DFT results

The Al_Mo–P_Mo defect pair in cubic Mo (Im-3m, No. 229) (108-site supercell, r = 5.22 Å, lattice-site spacing 5.23 Å, no neighbours of the host in common) was studied in r2SCAN meta-GGA, where its relaxation volume difference ΔΩ_rel (pair minus sum of isolated defects) equals 0.0 Å³, its largest displacement among the host lattice atoms equals 0.04 Å, its Bader charge on Al equals 1.05 e, its closest Al-Mo contact equals 2.76 Å, its displacement of Al from the ideal lattice site equals 0.01 Å and its Bader charge on P equals -1.01 e.